## Ga₃In (P4mm), magnesium substituting for indium (Mg_In), sublattice concentration 1/8
HSE results
substitution energy: -0.42 eV

## AgCd₂GaS₂Se₂ (Pm), aluminum substituting for gallium (Al_Ga), sublattice concentration 1/4
GGA-PBEsol results
substitution energy: -0.72 eV

## MgS₂Zn (P4̄m2), copper substituting for magnesium (Cu_Mg), sublattice concentration 1/8
r2SCAN+D3(BJ)-ATM results
substitution energy: 3.45 eV

## La3RhIn3Si2 (P31m), Pb substituting for In, 1 in 9
TM results
remark: doubtful: it includes the strain energy of another functional's geometry
substitution energy: 0.56 eV

## Al₅Co₆Fe (C2/m), mercury substituting for aluminum (Hg_Al) (site 3 of 3), sublattice concentration 1/15
HSE results
remark: doubtful: it includes the strain energy of another functional's geometry
substitution energy: 2.50 eV

## In3GaS4 (P2/m), Se substituting for S (site 1 of 4), 1 in 16
HSE results
remark: doubtful: it includes the strain energy of another functional's geometry
substitution energy: 0.07 eV

## Ba2Pt6BGe (R-3m), Cl substituting for B, 1 in 4
GGA-PBEsol results
substitution energy: 2.87 eV

## AlN₄ScY₂ (C2/m), zirconium substituting for yttrium (Zr_Y), sublattice concentration 1/8
MACE-MPA-0 (machine-learned potential) results
substitution energy: -0.61 eV

## chalcopyrite As₂CdSn, tungsten substituting for cadmium (W_Cd), sublattice concentration 1/8
r²SCAN results
substitution energy: 2.93 eV

## Co₇Ge₆Zr₄ (Im3̄m), nickel substituting for germanium (Ni_Ge), sublattice concentration 1/12
PET-OMat-S (machine-learned potential) results
substitution energy: 1.37 eV

## YPd3Al2 (P63/mmc), Zn substituting for Pd (4-fold site), 1 in 24
HSE results
remark: doubtful: it includes the strain energy of another functional's geometry
substitution energy: 1.72 eV

## MgRh2Pt (P4/mmm), Cd substituting for Mg, 1 in 8
r²SCAN results
substitution energy: 1.31 eV

## AsCoNi (F4̄3m), manganese substituting for cobalt (Mn_Co), sublattice concentration 1/8
SevenNet-0 (machine-learned potential) results
substitution energy: 0.01 eV

## Na₂PdS₂ (Cmc2₁), calcium substituting for sodium (Ca_Na) (7-fold site), sublattice concentration 1/12
GGA-PBEsol results
substitution energy: -1.35 eV

## AlCoSi (P2₁/m), copper substituting for cobalt (Cu_Co), sublattice concentration 1/12
SOGGA11 results
remark: doubtful: it includes the strain energy of another functional's geometry
substitution energy: 1.39 eV

## Ba₂BiNiO₆ (Fm3̄m), manganese substituting for nickel (Mn_Ni), sublattice concentration 1/4
GGA-PBEsol results
substitution energy: -3.46 eV